When Ca_Si in 4H-CSi in P6₃mc, hexagonal (4H polytype, charge 0, spin 1, on the quasi-cubic site of Si, about Cs symmetry, nucleus: C with 4 Si at 1.87 to 1.90 Å, 2.76 Å from the atom with the most spin, mean of 2 alike) is calculated with HSE06, the isotropic ¹³C hyperfine coupling a is 8.40 MHz, the axial ¹³C hyperfine coupling b (A∥ = a + 2b) is 3.49 MHz, the net spin on the atom (in its Voronoi cell) is 0.060 electrons, the net s spin on the atom (in its PAW sphere) is 0.004 electrons and the net p spin on the atom (in its PAW sphere) is 0.036 electrons. We ran HSE06 on a nearest-neighbor V_C–Be_C pair in cubic C in Fd3̄m, cubic (charge +1, spin 1/2, about Cs symmetry, nucleus: C with 3 C at 1.50 to 1.51 Å and 1 Be at 2.03 Å, with the most spin) (remark: may not be the lowest state of this charge) and found that its isotropic ¹³C hyperfine coupling a is 75.6 MHz, its axial ¹³C hyperfine coupling b (A∥ = a + 2b) is 30.0 MHz, its net spin on the atom (in its Voronoi cell) is 0.271 electrons, its net s spin on the atom (in its PAW sphere) is 0.016 electrons and its net p spin on the atom (in its PAW sphere) is 0.164 electrons.